{"compound": "a shorted capacitor of polar (Pca21) Hf0.5Zr0.5O2 (001) between RuAl(110) electrodes", "system": "8 cation planes thick, ordered alloy, CsCl-type RuAl strained to fit the film, abrupt single-domain model, polarization counted from cubic fluorite, at the interface that the polarization points toward", "method": "r²SCAN+rVV10", "remark": "not checked against measurements; the film reconstructed here", "areal density of contacts from the film's Zr to the electrode's Al [per nm²]": 6.3, "shortest length of contacts from the film's Zr to the electrode's Al [Å]": 2.79, "mean length of contacts from the film's Zr to the electrode's Al [Å]": 3.04, "areal density of contacts from the film's Hf to the electrode's Al [per nm²]": 6.3, "shortest length of contacts from the film's Hf to the electrode's Al [Å]": 2.81, "mean length of contacts from the film's Hf to the electrode's Al [Å]": 3.18}